Computed values

crystal  space group  functional  average volume per atom [Å³/atom]
Al₃Rh₄Zn  I4/mmm, #139  r2SCAN  13
AgHIBr  R3m  r2SCAN+rVV10  30
Cl₅Fr₂NbO  I4mm, #107  r2SCAN+rVV10  30
CrCu₄Pd₇  C2/m, #12  r2SCAN  14
Ir₃Y₂Zr₅  Cmc2₁, #36  r2SCAN  22
Sr3Ir2In3  Cmcm  r2SCAN  27
AuSb₂Te  R-3m, #166  r2SCAN+rVV10  26
As₂Pd₈Zn₃  Cmmm, #65  r2SCAN  16